Calculated properties

Crystal  Symmetry  Method  Result
RbFeIrO₆  C2, monoclinic  r2SCAN+U  electron effective mass along a 2.8 mₑ; effective electron mass in the b direction 4.7 mₑ; out-of-plane (⊥ ab) electron effective mass m* 11 mₑ
Sc₃Mg₂In₃  Immm, orthorhombic  r2SCAN  formation energy from the elements -0.34 eV/atom
Ru₄RhGa₅  P4/mmm, tetragonal  r2SCAN  volume-normalized absorption cross section of a small nanosphere in water (400–700 nm) 18 μm²/μm³; volume-normalized absorption cross section of a small nanosphere in water (700–1350 nm) 9.6 μm²/μm³
Ti₂NbMo₂  R-3m, rhombohedral  r2SCAN  elastic stiffness C11 251 GPa; elastic stiffness C12 152 GPa; elastic stiffness C13 131 GPa; elastic stiffness C33 264 GPa; elastic stiffness C44 65.8 GPa; elastic stiffness C14 15.7 GPa
FrRbH₂Cl₄  I422, tetragonal  r2SCAN+rVV10  hole effective mass in the ab plane 1.9 mₑ; m*_h,∥c 9.1 mₑ
Li₂Mn₂Cl₇  C2/m, monoclinic  r2SCAN+U+rVV10  hole mass 11° off [10−1] 0.79 mₑ; hole mass 20° off [101] 3.3 mₑ; b-axis hole mass m_h,b 3.9 mₑ
TlUWO₆  Imma, orthorhombic  r2SCAN+U  shortest W–O bond length 1.91 Å; shortest U–O bond length 2.14 Å; shortest Tl–O bond length 2.68 Å
CeUBr₂Cl₄  Pm, monoclinic  r2SCAN+U  shortest Ce–Cl bond length 2.92 Å; shortest U–Cl bond length 2.93 Å; shortest Ce–Br bond length 3.07 Å; shortest U–Br bond length 3.08 Å